First-principles data

## rutile SnO2, P replacing O, net charge +3, off-centre P in the optimised geometry, akin to an interstitial with an adjacent vacancy
DFT (r2SCAN) results
on-site force constant of P along the softest direction: 20.9 eV/Å²
on-site force constant of P along the intermediate principal axis: 24.7 eV/Å²
on-site force constant of P along the stiffest direction: 30.9 eV/Å²

## diamond-cubic Ge (Fd-3m), interstitial P, charge -1
hybrid DFT (HSE06) results
remark: rough, as its electronic state depends on the k-points; rough, as an atom is too loosely held to be harmonic
on-site force constant of P along the softest direction: 1.5 eV/Å²
on-site force constant of P along the intermediate principal axis: 10.5 eV/Å²
on-site force constant of P along the stiffest direction: 21.9 eV/Å²